First-principles data

r2SCAN+rVV10 gives 3-hexyne adsorbed on β-Si3N4(0001) with 6.0 NH2 and 6.0 NH per nm² (coverage 0.67 per nm², intact) a shortest nonbonded distance from C of the adsorbed species to H of the substrate surface of 2.40 Å.
r2SCAN+rVV10 gives C2H6 adsorbed on Si(100)-(2×1), with one H on each dimer atom (coverage 0.85 per nm², intact) a shortest nonbonded distance from C of the adsorbed species to H of the substrate surface of 2.96 Å, a largest change in C–H bond distance upon adsorption of 0.003 Å and a maximum change in C–C bond length upon adsorption of -0.001 Å.
r2SCAN+rVV10 predicts that iPrCpH adsorbed on α-cristobalite SiO2(101) with 4.9 single silanols per nm² (coverage 0.61 per nm², intact) has a shortest nonbonded distance from C of the adsorbed species to H of the substrate surface of 2.09 Å.
r2SCAN+rVV10 predicts that adsorbed C2H6 on amorphous Al2O3 at an OH coverage of 7.2 groups per nm² (molecularly adsorbed at 0.90 per nm²) (remark: one small patch, and a learned potential made the glass; the surface is metastable, as it has a lower form) has a shortest nonbonded distance from C of the adsorbed species to H of the substrate surface of 2.56 Å, a largest change in C–H bond distance upon adsorption of 0.003 Å and a maximum change in C–C bond length upon adsorption of 0.001 Å.